Au2In3 intermetallic (P6_3/mmc) by HSE06 (remark: doubtful: it includes the strain energy of another functional's geometry) -> heat of formation -0.2 eV/atom
Hf3Zr3GaBi2 intermetallic (P-62m) by HSE06 -> heat of formation -0.5 eV/atom
Ag2TeS3 (Cc) by MS1 (remark: doubtful: it includes the strain energy of another functional's geometry) -> heat of formation 0.0 eV/atom
MnS5F (P1) by HSE06 (remark: doubtful: it includes the strain energy of another functional's geometry) -> heat of formation -0.4 eV/atom